1. orthorhombic LaScO₃, -1% (001) biaxial strain: PBE CBM effective mass 1.18 m0
2. rhombohedral Tl₃AsS₃ (space group R3m), [0001], [112̄0] shear strain component = +6.75%: PBE CBM effective mass 0.33 m0
3. Nowotny–Juza LiZnP: PBE (remark: doubtful: the result may have an error that comes from the set-up or the analysis) CBM effective mass 0.32 m0
4. tetragonal Ba₂InNbO₆ (space group P4/mmm), +3% (001) biaxial strain: revPBE CBM effective mass 0.48 m0
5. monoclinic GaAl₂N₃ (space group Pm): LDA CBM effective mass 0.28 m0
6. NaHSO4 (space group P21/c), +1.2% shear strain between [100] and [010]: PBE CBM effective mass 0.56 m0
7. monoclinic CuSbCl₄ (space group C2/m): LDA CBM effective mass 0.64 m0
8. triclinic LuAgV₄O₁₂ (space group P1̄): PBEsol+U (remark: doubtful) CBM effective mass 3.26 m0
9. monoclinic ordered Zr₀.₂₅Hf₀.₇₅O₂ (space group P2/m): LDA CBM effective mass 0.84 m0
10. cubic NaBaZrBiO₆ (space group F4̄3m), +1.2% (001) biaxial strain: PBE (remark: doubtful) CBM effective mass 0.34 m0
11. SnHfO3 (space group I4/m): PBE CBM effective mass 0.41 m0
12. tetragonal ordered Sc₀.₅In₀.₅N (space group P4/mmm): PBEsol CBM effective mass 0.11 m0
13. GeSnS4 (space group I-4): WC CBM effective mass 0.35 m0
14. hexagonal La₂O₃ (space group P3̄m1), (0001) biaxial strain, ε_∥ = +3%, ε_⊥ = 0: PBEsol CBM effective mass 1.23 m0
15. monoclinic GeSi₂ (space group C2/m), +1.5% strain applied along the [100] axis: LDA CBM effective mass 0.21 m0
16. MoSSe (space group P3m1), -0.75% biaxial strain in the (0001) plane: LDA CBM effective mass 0.53 m0
17. rhombohedral NaLiVNbS₆ (space group R3): PBE (remark: doubtful) CBM effective mass 1.73 m0
18. tetragonal perovskite PbTiO₃, +1.6% strain applied along the [110] axis: PBEsol (remark: doubtful) CBM effective mass 0.78 m0
19. triclinic Tl₂SnSe₃ (space group P1̄): mBJ CBM effective mass 0.37 m0
20. trigonal Zn₆S₃SeTe₂ (space group P3m1), -1.6% (0001) biaxial strain: PBE CBM effective mass 0.14 m0
21. monoclinic MgTiO₃ (space group C2/c): optB88-vdW (remark: doubtful) CBM effective mass 4.41 m0
22. monoclinic CdHgZn₂Te₄ (space group Cm), +1% strain applied along the [010] axis: PBE+D3(BJ) CBM effective mass 0.04 m0
23. tetragonal K₄HF₃ (space group P4/mmm): PBE+D3(BJ) CBM effective mass 0.65 m0
24. hexagonal WMoS₂Se₂ (space group P6̄m2), +0.5% strain applied along the [11̄00] axis: PBE+D3(BJ) CBM effective mass 0.63 m0
25. orthorhombic NaCuH₂Te₂ (space group Pccm): PBE (remark: doubtful) CBM effective mass 0.36 m0
26. tetragonal ZnSnO₂ (space group P4mm): GLLB-SC CBM effective mass 0.34 m0
27. SnPt2S6 (space group P-31m), +1% biaxial strain in the (0001) plane: LDA CBM effective mass 0.68 m0
28. Bi₅SbTe₉, two-dimensional structure, +0.5% in-plane biaxial strain: PBEsol CBM effective mass 0.09 m0
29. rhombohedral ZrNI (space group R3̄m), -0.5% (0001) biaxial strain: rev-vdW-DF2 CBM effective mass 0.88 m0
30. ZrSi5N8 (space group Pm): GFN1-xTB (tight binding) (remark: doubtful) CBM effective mass 4.71 m0
31. Zn2TeSe (space group P3m1): r2SCAN CBM effective mass 0.12 m0
32. orthorhombic ordered Sc₀.₇₅In₀.₂₅N (space group Cmmm): LDA CBM effective mass 0.29 m0